Computed values

Q: What does r²SCAN give for a boron interstitial in 4H-carborundum (4H polytype, charge +3, C3v symmetry, atom: the defect's B, with 4 C and 6 Si as neighbours)?
A: The Einstein wavenumber ν̃_E in the stiffest direction with the remaining atoms held fixed is 525 cm⁻¹, the Einstein wavenumber along the intermediate principal axis (all other atoms fixed) is 521 cm⁻¹ and the single-atom vibrational frequency in the softest direction with all other atoms frozen is 517 cm⁻¹.

Task: estimate the r²SCAN result for a nitrogen-for-oxygen substitution in α-quartz silicon(IV) oxide (charge -1, C1 symmetry, atom: the defect's N, with 2 Si as neighbours).
Answer: Einstein wavenumber ν̃_E in the stiffest direction with the remaining atoms held fixed 1177 cm⁻¹, Einstein wavenumber along the intermediate principal axis (all other atoms fixed) 529 cm⁻¹ and single-atom vibrational frequency in the softest direction with all other atoms frozen 315 cm⁻¹